Simulation summary

We ran r²SCAN on SrTaSbO6 in P-31c and found that its calculated bandgap energy is 3.77 eV.
When BaGeV2O8 in C2/m is calculated with r²SCAN, the calculated bandgap energy is 3.49 eV.
We ran r2SCAN+U+rVV10 on K4W2OCl10 in I4/mmm and found that its calculated bandgap energy is 1.36 eV.
When Zr3S in Cmcm is calculated with r²SCAN, the calculated bandgap energy is 0.00 eV.